* zinc blende ZnS, sulfur-site vacancy (V_S), N↑ − N↓ equivalent to 1 μB at q = -1 and 0 μB at q = -2: DD-r²SCAN (remark: such values missed their lab check) Franck–Condon relaxation energy in charge state -1 after a vertical transition from charge state -2 0.59 eV, mean number of phonons emitted (Huang–Rhys factor) on relaxing in charge state -1 from the charge -2 geometry 32, energy of the effective phonon mode at charge -1, 1D configuration coordinate for the -1/-2 transition 17 meV, Franck–Condon relaxation energy in charge state -2 after a vertical transition from charge state -1 0.63 eV, mean number of phonons emitted (Huang–Rhys factor) on relaxing in charge state -2 from the charge -1 geometry 29, energy of the effective phonon mode at charge -2, 1D configuration coordinate for the -1/-2 transition 20 meV
* wurtzite GaN [P63mc], S on N's site next to Sn on Ga's site, net spin 0 μB at charge +2 and 1 μB at charge +1, in a metastable form at charge +2: HISS (remark: the pair isn't bound at some charges; from an extrapolated curve; such values missed their lab check) Franck–Condon relaxation energy in charge state +1 after a vertical transition from charge state +2 0.97 eV, mean number of phonons emitted (Huang–Rhys factor) on relaxing in charge state +1 from the charge +2 geometry 32